otherwise clean GaN(10-10) with one Sc atom in the nearest like top site that isn't bonded to the site, reaction NH3(g) + CH3* → NH2* + CH4(g) (exchange with a surface group; the molecule's H atom bonds to the surface group's C atom, and the rest of the molecule stays on the surface) at a surface Ga atom, H on an adjacent N, 1.32 nm² surface cell | RPBE//r²SCAN+rVV10 (remark: not checked against measurements; the barrier may be largely the molecule's release from another site) | activation energy with respect to the adsorbed reactant: 1.55 eV | TS energy vs. separated reactants: 0.61 eV | reverse reaction barrier relative to the adsorbed product state: 1.60 eV